First-principles data

Mn2GeSe4 (I-42m, No. 121); r²SCAN+rVV10; Mn phonon band center: 166 cm-1; Ge phonon band center: 198 cm-1; Se phonon band center: 142 cm-1
SmNaTe2 (R-3m, No. 166); r²SCAN and r²SCAN+rVV10; ion-clamped dielectric constant: 6.83; lattice contribution to the static dielectric constant: 8.00; n: 2.61; birefringence: 0.370; reflectivity below the band gap: 0.199; electronic polarisability: 20.2 Å³ per formula unit